compound & symmetry & system & functional & result \\
\hline
CrHfCN & Pmma & 2 + 2 superlattice & HSE & net magnetic moment 0.66 μB/atom \\
intermetallic VPdIr₄ & C2/m & - & OFR2 & density of states within about 0.4 eV of the Fermi level 1.047 states/eV per atom \\
Y4AlGaSn4 & Pmmm & 1 + 1 superlattice & r²SCAN & density of states within about 0.4 eV of the Fermi level 0.441 states/eV per atom \\
yttrium silver oxide YAgO₂ & P6₃/mmc & - & r²SCAN & volume 16.5 Å³/atom \\
intermetallic HfFeIrGa & F4̄3m & - & PBEsol+DMFT & largest lasting moment of a d shell in the paramagnet 0.183 μB; largest instantaneous moment of a d shell 1.671 μB; mass enhancement of the quasiparticles 1.439 \\
intermetallic ZrTl₃Cd₃ & R3̄m & SL with (m, n) = (1, 1) & r²SCAN & formation energy -0.02 eV/atom \\
TaCo4Cu & F-43m & - & MS2 & net magnetic moment 0.48 μB/atom \\
ZnSiAsP & I2₁2₁2₁ & SL with (m, n) = (1, 1) & r²SCAN & formation energy -0.33 eV/atom \\
Ba₂CPNIBr & Cm & SL with (m, n) = (1, 1) & r²SCAN & mean distance from Br to its 4 nearest neighbours 3.312 Å; mean distance from I to its 4 nearest neighbours 3.557 Å \\
intermetallic PtAuNiGa & P4/nmm & SL with (m, n) = (1, 1) & SevenNet-l3i5 (machine-learned potential) & shear modulus (Hill average) 34.79 GPa; Young's modulus (Hill average) 97.35 GPa; Poisson's ratio (Hill average) 0.399; longitudinal speed of sound in a polycrystal 3.809 km/s; transverse speed of sound in a polycrystal 1.562 km/s; elastic Debye temperature 212.7 K \\
scandium aluminum telluride ScAlTe₂ & P6̄m2 & SL with (m, n) = (2, 2) & r2SCAN+D3(BJ)-ATM & formation energy -0.76 eV/atom \\
intermetallic Zr₂Pd₄ZnGa & P6̄m2 & SL with (m, n) = (2, 2) & r²SCAN & volume 17.0 Å³/atom \\